Calculated properties

Within r2SCAN+rVV10, rhombohedral In₂MgS₂Se₂ in R-3m, #166 is found to have a ΔEf of -0.99 eV atom⁻¹.
half-Heusler MgNiSb was studied in r2SCAN, where its ΔEf equals -0.44 eV atom⁻¹.
Within r2SCAN, V2O3 in C2/c is found to have a ΔEf of -2.65 eV atom⁻¹. Experimentally, V2O3 (rhombohedral, R-3c) has a formation enthalpy of -1219.6 kJ/mol (298 K).
trigonal Al₆Cu₃Fe in P3m1, #156 was studied in r2SCAN, where its ΔEf equals -0.23 eV atom⁻¹.
Within r2SCAN, hexagonal Au₂Ca₃Pb₃ in P-62m, #189 is found to have a ΔEf of -0.66 eV atom⁻¹.
Within r2SCAN, Hf3Re in Immm is found to have a ΔEf of -0.23 eV atom⁻¹.
Within r2SCAN, La4RhSi5O18 in P1 is found to have a ΔEf of -3.03 eV atom⁻¹.
Within r2SCAN+rVV10, orthorhombic B₂CoMn₂ in Cmmm, #65 is found to have a ΔEf of -0.39 eV atom⁻¹.
Mg2Pt3Ga in R-3m was studied in r2SCAN, where its ΔEf equals -0.81 eV atom⁻¹.
cubic InMgRh₂ in Fm-3m, #225 (spin-restricted) was studied in r2SCAN, where its ΔEf equals -0.60 eV atom⁻¹.
tetragonal CoOPSc in P4/nmm, #129 was studied in r2SCAN, where its ΔEf equals -2.00 eV atom⁻¹.
monoclinic SiBr₂Cl₂ (dibromodichlorosilane) in C2/c, #15 was studied in r2SCAN+rVV10, where its ΔEf equals -1.19 eV atom⁻¹.